DFT results

gas-phase ligand exchange AlH(CH3CH(CH3)O)(CH3) + BH3 → AlH2(CH3CH(CH3)O) + BH2CH3 by ωB97X-D3(BJ) -> R_Al–C (reacting bond in reactant 1) 1.94 Å, Mayer bond order of the reacting Al-C bond in the first reactant 1.09, Hirshfeld charge of Al in the first reactant 0.58 e, length of the boron–hydrogen bond that reacts in the second reactant 1.20 Å, B–H Mayer bond order in the second reactant (reacting bond) 0.98, q(B) (Hirshfeld, second reactant) 0.18 e
product complex of the gas-phase ligand exchange Ni(CH2CHCH2)Cp + Al(N(CH3)2)3 → Ni(N(CH3)2)Cp + Al(CH2CHCH2)(N(CH3)2)2, spin-zero state by ωB97X-D3(BJ) -> aluminum–carbon distance for the bond that the reaction forms 1.98 Å, Al-C MBO (bond formed on reaction) 1.12